According to PBEsol, substitutional Ag on the W site at the 1/2⟨111⟩ 71° mixed dislocation in cubic W (Im-3m) (Burgers vector 1/2⟨111⟩, line along ⟨111⟩, glide plane (110), one defect per 8.2 Å of line) has an Ag nearest-neighbour distance at the dislocation core of 2.66 Å, a Löwdin Q(Ag), core site of 0.57 e, a separation between the most favourable binding site and the centre of the dislocation core of 2.2 Å and an excess Voronoi cell volume at its preferred segregation site in the solute-free core of 13.0 %.

According to transition-state theory on HSE06-D3(BJ)//r2SCAN+rVV10, MoO2Cl2 adsorbed on a full inhibitor layer of butanethiol (bound by BuSH → C4H9S* + H*; 0.8 per nm²) on bare amorphous HfO2 substrate (1.19 nm² cell, gas at 10 Pa) (remark: not checked against measurements; one patch of a glass that a learned potential made; with estimated vibrations) has a log10 of the fractional coverage of physisorbed or chemisorbed intact molecules in equilibrium with the gas at 400 °C, not counting reactions of 0.0.

At the LAK on r2SCAN geometries level, an O atom (bonded to 2 In and 1 Ga; 2.95 Å from the defect) at interstitial H (charge +1; as a hydroxyl; nearest metals In at 2.5 Å, In at 2.5 Å, Zn at 2.6 Å, In at 2.7 Å and In at 2.7 Å) in low-density a-InGaZnO4 (ρ = 4.75 g/cm³) (remark: such values missed their lab check; a learned potential made the glass) shows an oxygen-17 quadrupolar coupling C_Q of 4.33 MHz.

According to r²SCAN, a Ga-on-Si substitution (Ga_Si) in fluorite-type CoSi2 (Fm-3m) (remark: not checked against measurements) has an isotropic elastic dipole (positive for lattice expansion) of 4.1 eV.

According to r2SCAN+rVV10, the reaction Ti(NMe2)4 → Ti(NMe2)3* + NMe2* (dissociative adsorption) on bare Cu(111) facet (0.88 nm² cell) (remark: this method missed its lab check on barriers; crowded by its periodic images) has a transition-state energy relative to the adsorbed state of 0.68 eV, a saddle-point energy relative to the separated reactants of -0.85 eV, a reverse reaction barrier of 0.34 eV and a maximum uphill energy along the reaction pathway, from any state to any later one of 0.68 eV.

At the ωB97X-D3(BJ) level, gaseous InMe(OEt)⁺ (singlet, cation of: ethoxo(methyl)indium) shows an In–C distance (center to ligand) of 2.073 Å, a d(In–O) of 1.896 Å and a C–In–O angle of 173 °.

According to rev-vdW-DF2, the band of the symmetric Mo-O stretch of O bonded to Mo (one mode per cell) at the reacting site after the step Si-H* + MoO2Cl2 → Si-MoO2Cl* + HCl on Si(110) with each topmost Si atom capped by a single H (1.3 nm² cell) (remark: not checked against measurements; the product may have lower forms) has an IR intensity per cell with the field normal to the surface of 13 km/mol.

According to LAK on r2SCAN geometries, aluminum-doped R3m InGaZnO4 with a dopant concentration of 3.1×10²¹ cm⁻³ (25% of the indium sites) (crystal with Ga and Zn in separate layers, periodic array of neutral dopants, at the undoped r2SCAN lattice, no spin-orbit coupling) (remark: not checked against measurements) has an impurity scattering potential for electrons (rms matrix element times cell volume) at q = 1.12 Å⁻¹ and 2.69 eV from the conduction band edge of 21 eV Å³.

According to r2SCAN-D4//ωB97X-D3(BJ), the gas-phase dissociative ionization e⁻ + MoO2Cl → MoO2⁺ + Cl + 2 e⁻ (remark: not checked against measurements) has a thermochemical threshold at 0 K of 13.28 eV.

At the PBE0-D3(BJ)/SMD//B3LYP-D4 with 12 explicit outer waters level, the aqueous equilibrium [Sn(OH)(H2O)5]³⁺ ⇌ [Sn(OH)2(H2O)4]²⁺ + H⁺ (remark: the same calculation in ωB97M-V/SMD missed its lab check; the method's mean absolute error on like measurements is 2.2 log units) shows an acid dissociation exponent at 25 °C of -2.7.

At the r²SCAN level, manganese atom replacing aluminum at the Σ3 [1-10](112) symmetric tilt grain boundary in RuAl of CsCl type (substituting on the most open Al site, one solute atom per 0.87 nm²) (remark: not checked against measurements; the host has moments that may be an artifact) shows an E_seg vs. substitutional solute in bulk RuAl (E_seg < 0: segregation favored) of -0.11 eV.

According to r²SCAN, wurtzite-structure AlN with 16.7% of its cation sites occupied by Sc ((0001) film at +3% biaxial strain, one quasi-random Al40Sc8N48 cell, single domain) (remark: not checked against measurements) has a stiffness tensor element c11 of 312 GPa, a stiffness tensor element c12 of 112 GPa, a stiffness tensor element c13 of 117 GPa, a stiffness tensor element c33 of 208 GPa and a stiffness tensor element c44 of 126 GPa.

At the B2GP-PLYP-D3(BJ)//ωB97X-D3(BJ) level, the gas-phase ion-pair formation e⁻ + Mo(PhEt)(CO) → Mo(PhEt)⁻ + CO⁺ + e⁻ (PhEt: ethylbenzene) (remark: not checked against measurements) shows a thermochemical threshold at 0 K of 15.62 eV.

According to r²SCAN, In at the coincidence interface of Cu(111) with bcc Ta(110) (substituting for Cu 3.2 Å from the interface plane, one solute atom per 0.78 nm², matched at 14:10 surface cells, rotated by 10.2°, Ta strained by 3.1% and -2.7%) (remark: not checked against measurements; an idealized interface, with no sites tried inside the Ta) has an E_seg relative to a substitutional site in bulk Cu (negative if bound) of -0.29 eV.

At the B3LYP-D4/C-PCM with no outer waters level, [TiF4(H2O)2](aq) (octahedral, singlet) shows a shortest bonded Ti–F distance of 1.796 Å, a Ti–F bond length (max) of 1.825 Å and a Ti–O(water) bond distance of 2.183 Å.

According to LAK on r2SCAN geometries, a Zn atom (bonded to 4 O; 2.44 Å from the defect) at interstitial H (charge +1; as a hydroxyl; nearest metals Zn at 2.4 Å, Ga at 2.6 Å, Ga at 2.6 Å, Zn at 2.8 Å and Zn at 2.8 Å) in amorphous oxide of Ga and Zn in the atomic ratio 5:1 (remark: such values missed their lab check; a learned potential made the glass) has a ⁶⁷Zn quadrupole coupling C_Q (eQV_zz/h) of 33.6 MHz.

According to HSE06 on r2SCAN+rVV10 geometries, Pca2₁ ZrO2 with 6.25% Si on the cation sites ((111) film at 0% biaxial strain, one quasi-random Zr30Si2O64 cell, uniform polarization reversal with oxygen crossing the cation planes, through Pbcm) (remark: not checked against measurements) has an activation barrier for ferroelectric switching of 202.0 meV per formula unit.

At the r²SCAN level, the bcc Mo(110) / 7.2 N atoms per nm² / hcp Ru(0001) junction (listed from the bottom up, matched at 14:15 surface cells, strained by up to 1.4%, each crystal's close-packed rows turned from the last one's by 11°) (remark: an idealized interface) shows a net Bader charge per unit area of the N of -10.8 e/nm².

According to r²SCAN, the C–H complex (C_Al–H_i) in sapphire (Al2O3) (charge 0, C3 symmetry, local vibrational mode: the 3rd highest of 4) (remark: its lab check passed, but had no case like this) has a harmonic frequency of 1023 cm-1, an ω_harm (defect H → D) of 1001 cm-1 and an ω_harm (¹²C → ¹³C at the defect's C) of 1001 cm-1.

At the r2SCAN+rVV10 level, one Cs atom on defect-free freestanding single-layer 1T-TiS2 (where it lands, in a periodic sheet of 48 atoms) shows an electron work function at the surface on the atom's side of 4.04 eV.

At the rev-vdW-DF2 level, BH2OH(a) → BH2(a) + OH(a) on the molybdenum (110) surface shows a boron-oxygen distance in the activated complex (bond being broken) of 2.12 Å, an abs(ν_imag) at the TS, rigid slab of 296 cm-1, a Bader charge on the adsorbate in the transition state (net) of -0.96 e and a ZPVE correction to the forward barrier height of -0.07 eV.

At the r2SCAN+rVV10 level, TiN(111), with a full layer of O in the places of the next N, after adsorbing 9.7 Cl per nm² (0.93 nm² cell) (remark: a rebuilt layer, which a real surface needn't reach; from a provisional projection) shows an ICOHP averaged over the bonds from added Cl to its Ti neighbours (3 bonded, one or more over 0.6 Å higher than the Cl) of -1.88 eV and a Cl–Ti bond order ⟨ICOBI⟩ for added Cl with 3-fold Ti coordination and at least one bonded Ti more than 0.6 Å above it of 0.29.

At the r²SCAN level, an O atom (bonded to 3 In and 1 Zn; 3.56 Å from the defect) at interstitial H (charge -1; as a hydroxyl; nearest metals In at 2.6 Å, In at 2.6 Å, Ga at 2.7 Å, Zn at 2.8 Å and In at 3.1 Å) in amorphous mixed oxide of indium, gallium and zinc in the atomic proportions 3:1:2 (remark: not checked against measurements; a learned potential made the glass; it may ionize in a larger cell; metals trap two of the electrons, and in HSE06 such forms are almost never as stable as charge +1; without the cell's charged background, about 0.2 eV higher per unit of positive charge; with the core hole its sign may differ) shows an initial-state chemical shift of the O 1s binding energy from its mean in the defect-free film of 0.30 eV and an initial-state O 1s core-level binding energy shift relative to the same atom in the defect-free structure of 0.01 eV.

According to r2SCAN ΔSCF on HSE06 geometries, an O atom (bonded to 2 Hf at 2.05 to 2.09 Å and 1 La at 2.25 Å; bonded to the added La; 2.0 Å into the monoclinic HfO2 from the interface) at an O vacancy with 2 La in place of 2 Hf beside it (charge 0; 0.9 Å into the monoclinic HfO2 from the interface) in a stack of layer of (001)-oriented m-HfO2 with an amorphous SiO2 underlayer (remark: atoms' shifts narrowly missed their lab check; one small model of the interface; includes a wider rearrangement of the stack) has an O 1s core-level shift relative to the same atom in the defect-free structure of -0.06 eV.